1. reaction N2H4* → 2 NH2* on Mo/N-terminated β-Mo2N(001): optB88-vdW//rev-vdW-DF2 (remark: the same calculation in rev-vdW-DF2 missed its lab check) activation energy from the adsorbed reactant 0.21 eV, apparent activation energy relative to the gas-phase reactant -1.58 eV
2. the reaction AlClI* → AlI* + Cl* on Al/Ir-terminated IrAl(110): optB88-vdW//rev-vdW-DF2 (remark: the same calculation in rev-vdW-DF2 missed its lab check) activation energy from the adsorbed reactant 0.78 eV
3. CH3CH(CH3)NH2(ads) → CH3CH(CH3)NH(ads) + H(ads) on Al-terminated θ-phase CuAl2(001): rev-vdW-DF2 (remark: this method missed its lab check) activation energy from the adsorbed reactant 0.88 eV, apparent activation energy relative to the gas-phase reactant -0.29 eV
4. dissociation of Ni(cyclo[CCHCHCHCH])(NO)* into Ni(NO)* and cyclo[CCHCHCHCH]* on the Si-terminated NiSi2(111) surface: r²SCAN+rVV10//rev-vdW-DF2 (remark: the same calculation in rev-vdW-DF2 missed its lab check) activation energy from the adsorbed reactant 1.68 eV
5. reaction N2* → 2 N* on N/Ti-terminated TiN(100): RPBE//rev-vdW-DF2 (remark: a much lower path may exist) activation energy from the adsorbed reactant 4.03 eV, apparent activation energy relative to the gas-phase reactant 3.93 eV
6. the reaction CH3CH* → CH2CH* + H* on Ni-terminated δ-Ni2Si(100) (axes b < a < c): r²SCAN+rVV10//rev-vdW-DF2 (remark: the same calculation in rev-vdW-DF2 missed its lab check) activation energy from the adsorbed reactant 0.21 eV
7. the reaction O2* → 2 O* on Si-terminated MnP-type RhSi(011) (axes b < a < c): r²SCAN+rVV10//rev-vdW-DF2 (remark: the same calculation in rev-vdW-DF2 missed its lab check; it probably has a faster way to split) activation energy from the adsorbed reactant 0.03 eV, apparent activation energy relative to the gas-phase reactant -2.03 eV
8. the reaction SiCl3CH3* → SiCl2CH3* + Cl* on Co/Si-terminated CoSi(100): r²SCAN+rVV10//rev-vdW-DF2 (remark: the same calculation in rev-vdW-DF2 missed its lab check; an adsorbed state has a lower form, perhaps behind a barrier; DFT didn't follow the whole path; the slab's lower magnetic state isn't used) activation energy from the adsorbed reactant 0.35 eV
9. dissociation of SiClOC(CH3)(CHC(CH3)(O))* into SiOC(CH3)(CHC(CH3)(O))* and Cl* on Ru/Si-terminated RuSi(110) (CsCl structure): r²SCAN+rVV10//rev-vdW-DF2 (remark: the same calculation in rev-vdW-DF2 missed its lab check) activation energy from the adsorbed reactant 0.96 eV
10. dissociation of adsorbed RhO(acac) into adsorbed RhO and adsorbed acetylacetonate on the (211) surface of Rh, acac: acetylacetonate: RPBE//rev-vdW-DF2 activation energy from the adsorbed reactant 0.32 eV
11. reaction chd* → cyclo[CH2CHCHCHCHCH]* + H* on Si-terminated hexagonal MoSi2(10-11), chd: 1,3-cyclohexadiene: optB88-vdW//rev-vdW-DF2 (remark: the same calculation in rev-vdW-DF2 missed its lab check) activation energy from the adsorbed reactant 1.22 eV, apparent activation energy relative to the gas-phase reactant -0.24 eV
12. the reaction cyclo[CH2CH2CHCHCH2CHCHCH]* → cyclo[CH2CHCHCHCH2CHCHCH]* + H* on Si-terminated PtSi(011) (axes b < a < c): RPBE//rev-vdW-DF2 (remark: the surface itself rearranges) activation energy from the adsorbed reactant 0.80 eV
13. dissociation step *CH2C(C)CHC → *CH2CCHC + *C on the (0001) facet of Ru: rev-vdW-DF2 (remark: this method missed its lab check) activation energy from the adsorbed reactant 1.48 eV
14. reaction MoH2(EtCp)2* → MoH2(EtCp)* + (EtCp)* on Mo(110): optB88-vdW//rev-vdW-DF2 (remark: the same calculation in rev-vdW-DF2 missed its lab check; it probably has a faster way to split) activation energy from the adsorbed reactant 0.28 eV, apparent activation energy relative to the gas-phase reactant -4.31 eV
15. the reaction CH3CHCHC(CH3)O* → CH3CCHC(CH3)O* + H* on Al/Sc-terminated Al3Sc(111): rev-vdW-DF2 (remark: this method missed its lab check) activation energy from the adsorbed reactant 0.90 eV, apparent activation energy relative to the gas-phase reactant -1.35 eV
16. the reaction CH3C(O)O* → CH2C(O)O* + H* on Ir(111): rev-vdW-DF2 (remark: this method missed its lab check) activation energy from the adsorbed reactant 1.30 eV
17. reaction Rh(acac)2* → Rh(CH3C(O)CC(CH3)O)(acac)* + H* on Al/Rh-terminated RhAl(110), acac: acetylacetonate: r²SCAN+rVV10//rev-vdW-DF2 (remark: the same calculation in rev-vdW-DF2 missed its lab check; the barrier may be far too high, as the path may not begin at the reactant's lowest pose) activation energy from the adsorbed reactant 1.09 eV
18. dissociation of adsorbed AlHI into adsorbed AlI and H on Cu(111): RPBE//rev-vdW-DF2 (remark: an adsorbate has partly split; the top lies below the separated reactants or products) activation energy from the adsorbed reactant -0.03 eV
19. reaction Ni(CH2CHCH2)(Cp)* → Ni(CH2CHCH)(Cp)* + H* on Al/Ni-terminated NiAl(110) precovered with 2.1 CH2CHCH2 per nm², 0.94 nm² cell: RPBE//rev-vdW-DF2 (remark: the reactant is unbound in this method, so this means little) activation energy from the adsorbed reactant 1.56 eV
20. SiI2CH2CHCH2* → CH2CHCH2* + SiI2* step on the Si-terminated IrSi(011) surface, indexed with b < a < c: RPBE//rev-vdW-DF2 activation energy from the adsorbed reactant 1.51 eV
21. bond scission in CH3CH2CH2* yielding CH3CH2CH* + H* on Si-terminated TiSi(210) (axes chosen so that b < c < a): r²SCAN+rVV10//rev-vdW-DF2 (remark: the same calculation in rev-vdW-DF2 missed its lab check; the barrier may be too low, as DFT didn't follow the whole path) activation energy from the adsorbed reactant 0.70 eV
22. the reaction Co(Me-amd)* → Co* + Me-amd* on Al/Co-terminated CoAl(110), Me-amd: N,N'-dimethylacetamidinate: r²SCAN+rVV10//rev-vdW-DF2 (remark: the same calculation in rev-vdW-DF2 missed its lab check; the energy of spin polarization is rev-vdW-DF2's; the program warned about an electronic state; may be too high, as its change with spin is borrowed; the slab's lower magnetic state isn't used) activation energy from the adsorbed reactant 0.48 eV
23. elementary step cyclo[CH2CH2CH2CHCH]* → cyclo[CH2CH2CHCHCH]* + H* on the Ni/Si-terminated NiSi(111) surface: r²SCAN+rVV10//rev-vdW-DF2 (remark: the same calculation in rev-vdW-DF2 missed its lab check) activation energy from the adsorbed reactant 1.24 eV, apparent activation energy relative to the gas-phase reactant -0.72 eV
24. reaction W(CH3C(CH2)(CH3)N)((CH3)3CN)* → W((CH3)3CN)* + CH3C(CH2)(CH3)N* on Si-terminated tetragonal WSi2(112): rev-vdW-DF2 (remark: this method missed its lab check; the saddle has no imaginary mode on a rigid slab) activation energy from the adsorbed reactant 1.70 eV
25. the reaction CH3C(CH2)OH* → CH3C(CH)OH* + H* on Al-terminated RuAl(100): r²SCAN+rVV10//rev-vdW-DF2 (remark: the same calculation in rev-vdW-DF2 missed its lab check) activation energy from the adsorbed reactant 1.65 eV, apparent activation energy relative to the gas-phase reactant 0.38 eV
26. conversion of AlH(N(CH3)2) adsorbed on W(110) into surface-bound Al(N(CH3)2) and one hydrogen adatom: optB88-vdW//rev-vdW-DF2 (remark: the same calculation in rev-vdW-DF2 missed its lab check) activation energy from the adsorbed reactant 0.12 eV
27. dissociation of adsorbed CH3N(C)CH2CNCH3 into adsorbed CH3N(C)CH2CNCH2 and H on Co(0001): r²SCAN+rVV10//rev-vdW-DF2 (remark: the same calculation in rev-vdW-DF2 missed its lab check; its magnetic state may differ from rev-vdW-DF2's) activation energy from the adsorbed reactant 1.32 eV
28. CH2C* → CHC* + H* on the Si-terminated Mo5Si3(110) surface: rev-vdW-DF2 (remark: this method missed its lab check; the barrier may be too low, as DFT didn't follow the whole path) activation energy from the adsorbed reactant 1.09 eV
29. Ta(NH2)(HF)F2* → Ta(NH2)F2* + HF* on TaN(10-11) (ε phase, N-term.): r²SCAN+rVV10//rev-vdW-DF2 (remark: the same calculation in rev-vdW-DF2 missed its lab check; a reactant or product has no intact minimum) activation energy from the adsorbed reactant 0.18 eV
30. elementary step *CH2CH → *CH2C + *H on the Si/Ti-terminated (131) facet of TiSi2 (C54 structure, a < b < c): r²SCAN+rVV10//rev-vdW-DF2 (remark: the same calculation in rev-vdW-DF2 missed its lab check) activation energy from the adsorbed reactant 0.83 eV
31. bond scission in CHNH* yielding HCN* + H* on Si-terminated HfSi(210) (axes chosen so that b < c < a): r²SCAN+rVV10//rev-vdW-DF2 (remark: the same calculation in rev-vdW-DF2 missed its lab check) activation energy from the adsorbed reactant 1.43 eV